With r2SCAN meta-GGA, we obtain for Pt₂Si₃ (space group P6₃/mmc) a reflectance (450 nm) of 41 %, a reflectance (550 nm) of 42 %, a reflectance (633 nm) of 46 % and a reflectance (650 nm) of 47 %.
Calculations on In₂YLa₃ (space group Pmc2₁) with r2SCAN meta-GGA yield a reflectance (450 nm) of 54 %, a reflectance (550 nm) of 58 %, a reflectance (633 nm) of 60 % and a reflectance (650 nm) of 60 %.
With r2SCAN meta-GGA, we obtain for CoTi₃Hf₃As₂ (space group P6̄2m) a reflectance (450 nm) of 43 %, a reflectance (550 nm) of 46 %, a reflectance (633 nm) of 54 % and a reflectance (650 nm) of 54 %.
Calculations on PdIrLaGe₂ (space group P4/nmm) with r2SCAN meta-GGA yield a reflectance (450 nm) of 44 %, a reflectance (550 nm) of 46 %, a reflectance (633 nm) of 50 % and a reflectance (650 nm) of 51 %.
Calculations on MnTe₂ (space group R3̄m) with r2SCAN+rVV10 yield a reflectance (450 nm) of 41 %, a reflectance (550 nm) of 45 %, a reflectance (633 nm) of 45 % and a reflectance (650 nm) of 45 %.
Calculations on B13C2 (space group R-3m) with r2SCAN meta-GGA yield a reflectance (450 nm) of 14 %, a reflectance (550 nm) of 9 %, a reflectance (633 nm) of 18 % and a reflectance (650 nm) of 20 %.
With r2SCAN meta-GGA, we obtain for NdLi₃Sb₂ (space group P3̄m1) a reflectance (450 nm) of 41 %, a reflectance (550 nm) of 39 %, a reflectance (633 nm) of 42 % and a reflectance (650 nm) of 42 %.
Calculations on Rh₄Ca₃Ge₄ (space group Immm) with r2SCAN meta-GGA yield a reflectance (450 nm) of 54 %, a reflectance (550 nm) of 56 %, a reflectance (633 nm) of 58 % and a reflectance (650 nm) of 58 %.
With r2SCAN meta-GGA, we obtain for In₉Ag₂Ba₃ (space group Immm) a reflectance (450 nm) of 62 %, a reflectance (550 nm) of 63 %, a reflectance (633 nm) of 62 % and a reflectance (650 nm) of 62 %.
With r2SCAN meta-GGA, we obtain for Zn₁₁Y (space group I4₁/amd) a reflectance (450 nm) of 72 %, a reflectance (550 nm) of 69 %, a reflectance (633 nm) of 66 % and a reflectance (650 nm) of 65 %.
With r2SCAN meta-GGA, we obtain for Ta₂HfB₄ (space group Immm) a reflectance (450 nm) of 47 %, a reflectance (550 nm) of 52 %, a reflectance (633 nm) of 53 % and a reflectance (650 nm) of 53 %.
With r2SCAN+rVV10, we obtain for PtTa₂S₆ (space group C2/m) a reflectance (450 nm) of 32 %, a reflectance (550 nm) of 32 %, a reflectance (633 nm) of 29 % and a reflectance (650 nm) of 29 %.
Calculations on AgY₂Si₃ (space group Fmmm) with r2SCAN meta-GGA yield a reflectance (450 nm) of 44 %, a reflectance (550 nm) of 52 %, a reflectance (633 nm) of 53 % and a reflectance (650 nm) of 53 %.
Calculations on La₈P₃Se₄F (space group R3̄m) with r2SCAN+rVV10 yield a reflectance (450 nm) of 23 %, a reflectance (550 nm) of 13 %, a reflectance (633 nm) of 9 % and a reflectance (650 nm) of 12 %.
With r2SCAN meta-GGA, we obtain for CaSc2AlO (space group P4/mmm) a reflectance (450 nm) of 50 %, a reflectance (550 nm) of 55 %, a reflectance (633 nm) of 58 % and a reflectance (650 nm) of 57 %.
Calculations on SnPt₆Nb (space group P4/mmm) with r2SCAN meta-GGA yield a reflectance (450 nm) of 60 %, a reflectance (550 nm) of 58 %, a reflectance (633 nm) of 57 % and a reflectance (650 nm) of 58 %.